Computed values

a regular As-As bond with added F near the interface of Al2O3 on As-terminated In0.5Ga0.5As(001) (1.2 Å into the In0.5Ga0.5As from interface 1, the upper As-terminated (001) face of In0.5Ga0.5As against Al2O3) was studied in HISS (remark: one site in one model; shallow levels aren't counted; the passivant doesn't stay bonded at the defect; includes a wider rearrangement of the stack), where its stable charge state at the VBM of In₀.₅Ga₀.₅As equals 0.00 e and its stable charge state for the Fermi level at the In₀.₅Ga₀.₅As conduction band minimum equals -1 e.